Calculated properties

formula; system; theory; remark; displacement of In along the outward surface normal after 164.8 fs [Å]; displacement of In along the outward surface normal after 193.19 fs [Å]; displacement of In along the outward surface normal after 228.95 fs [Å]; displacement of In along the outward surface normal after 269.92 fs [Å]
clean In0.5Ga0.5As(110) surface; recoil ejection of In from the surface, kick 50° from the outward normal at a random open azimuth to the In atom with 3 In-As bonds to the surface, 0.71 Å below the highest atom, 1.46 nm² cell at 0 K, single trajectory after a 9.646 eV recoil; r2SCAN molecular dynamics; may be off, as the trajectory didn't conserve energy well; 3.52; 4.01; 4.53; 5.02